DFT results

Task: estimate the SevenNet-0 (machine-learned potential) result for BiInO<sub>8</sub>Ta<sub>2</sub> in No. 2 (remark: doubtful: the cell and its end members may not have kept one structure).
Answer: energy of mixing ΔE<sub>mix</sub> (reference states: BiTaO<sub>4</sub> and InTaO<sub>4</sub>, both in space group P-1) 4.579 meV per atom